Within rev-vdW-DF2, Mo(CH2CHCH2)Cp(CO)2 adsorbed on Mo(110) precovered with 11.4 O per nm² (1.75 nm² cell) (remark: the layer rearranges into a higher form than its reference, and a lower one may exist; the layer has a lower arrangement that the search missed) is found to have a C-H bond length within the adsorbate of 1.15 Å and a longest C-O bond length within the adsorbate of 1.34 Å.